r²SCAN gives Ti₅In₃ (P4/mmm) (remark: the magnetic order is undecided) a magnetization M of 0.00 μB per atom. r2SCAN+rVV10 gives AcTiO3 (Pm-3m) (remark: the magnetic order is undecided) a magnetization M of 0.00 μB per atom. HSE predicts that BiMnO(AsO₄) (P1̄) has a magnetization M of 0.00 μB per atom. r²SCAN predicts that CsVOF₄ (cesium oxotetrafluorovanadate(V)) (Pnma) has a magnetization M of 0.00 μB per atom. r2SCANh predicts that Hg₂GeTe₄ (I4̄) has a magnetization M of 0.00 μB per atom. r²SCAN gives LiNi₃Ga (Pnma) (remark: the magnetic order is undecided) a magnetization M of 0.05 μB per atom. r²SCAN predicts that Nb₁₃W₃ (Amm2) has a magnetization M of 0.00 μB per atom. r2SCAN+rVV10 gives Ca₂Ga₃Si (Pmm2) a magnetization M of 0.00 μB per atom. r²SCAN predicts that NaTmW₂O₈ (P2/c) (remark: 4f moments left out) has a magnetization M of 0.00 μB per atom. r²SCAN predicts that V₆ReGa (Pm3̄) has a magnetization M of 0.00 μB per atom. r²SCAN predicts that La₅Mo₂O₁₂ (C2/m) (remark: the magnetic order is undecided) has a magnetization M of 0.05 μB per atom. r²SCAN gives Sr₈V₆O₁₉ (Amm2) (remark: the magnetic order is undecided) a magnetization M of 0.00 μB per atom. r²SCAN gives Rh₄ZnAl₃ (Pmmm) a magnetization M of 0.00 μB per atom. r²SCAN gives Zr₆ZnGa (Fm3̄m) a magnetization M of 0.00 μB per atom. r2SCAN+rVV10 predicts that AgNbO₃ (silver niobium oxide) (Cmcm) has a magnetization M of 0.00 μB per atom. r²SCAN predicts that NpSc₅Ru₆ (Cmmm) (remark: the magnetic order is undecided) has a magnetization M of 0.15 μB per atom.